Experiment gives CuZn (Pm-3m) a formation enthalpy of -23.45 kJ/mol (β′, 298 K).
Task: estimate the r2SCAN+rVV10 result for β-brass (CuZn).
Answer: formation energy -0.11 eV per atom

In experiments on Sc2S3 (Fddd), the formation enthalpy is -1171.5 kJ/mol (298 K).
Q: What does HSE give for Sc2S3 (scandium sesquisulfide) (space group Fddd)?
A: The formation energy is -2.15 eV per atom.

Task: estimate the r²SCAN result for Y2Ge2O7 (yttrium pyrogermanate) (space group P43212).
Answer: formation energy -2.85 eV per atom

Q: What does r²SCAN give for Sc15In32GaO72 (space group P3)?
A: The formation energy is -2.44 eV per atom.

Q: What does r²SCAN give for TaCo2B2 (space group I4/mmm)?
A: The formation energy is -0.50 eV per atom.

Task: estimate the r2SCAN+rVV10 result for ordered Mg0.2Zn0.8O (space group I-4m2).
Answer: formation energy -1.90 eV per atom

Q: What does r²SCAN give for Ti3N2 (space group C2/m)?
A: The formation energy is -1.67 eV per atom.

Task: estimate the r²SCAN result for Bi8In4Nb3TcO28 (space group P1).
Answer: formation energy -1.85 eV per atom

Q: What does r²SCAN give for Hf3Zr2Ge3 (space group P63/mcm)?
A: The formation energy is -0.79 eV per atom.

Task: estimate the r²SCAN result for K4(CO3)2·3H2O (space group C2/c).
Answer: formation energy -1.56 eV per atom

Task: estimate the r²SCAN result for WAl6Ge (space group Pm-3).
Answer: formation energy -0.08 eV per atom

Task: estimate the r²SCAN result for Y3HfIr4 (space group P4/mmm).
Answer: formation energy -0.91 eV per atom

Q: What does r²SCAN give for Ca12AgV7O32 (space group P1)?
A: The formation energy is -2.85 eV per atom.

Q: What does r²SCAN give for Hf3Be2B4 (space group C2/m)?
A: The formation energy is -0.80 eV per atom.

Q: What does GGA-PBEsol give for HfSn2O6 (space group Pnnm)?
A: The formation energy is -2.32 eV per atom.

Task: estimate the GGA-PBEsol result for TiTa14W (space group Cmmm).
Answer: formation energy 0.00 eV per atom

Task: estimate the r2SCANh result for Sr7GeNb16O32 (space group Cm).
Answer: formation energy -2.81 eV per atom

Task: estimate the r²SCAN result for RbZn4P3 (space group P4/mmm).
Answer: formation energy -0.41 eV per atom

Q: What does r2SCAN+rVV10 give for ordered Hg0.5Zn0.5GeAs2 (space group I-4)?
A: The formation energy is -0.10 eV per atom.

Q: What does r²SCAN give for Ca4AuCd3 (space group Pmm2)?
A: The formation energy is -0.45 eV per atom.

Q: What does r²SCAN give for Y5Sb4Te (space group Immm)?
A: The formation energy is -1.47 eV per atom.

Q: What does r2SCAN+rVV10 give for MnIn3Al8Sb12 (space group P1)?
A: The formation energy is -0.19 eV per atom.

Q: What does r²SCAN give for BaSc2Si3O10 (space group P21/m)?
A: The formation energy is -3.39 eV per atom.

Q: What does r²SCAN give for Y2Cu3 (space group Cmce)?
A: The formation energy is -0.19 eV per atom.